GGA-PBE run on LaAgTi2O6 (P4/mmm), +3.6% biaxial strain in the (001) plane finished: lattice constant a = 4.032 Å, lattice constant c = 7.693 Å, density = 5.822 g/cm³, mean distance to the nearest neighbour = 2.125 Å, shortest distance from Ag to its first shell of neighbours = 2.851 Å, longest distance from Ag to its first shell of neighbours = 2.906 Å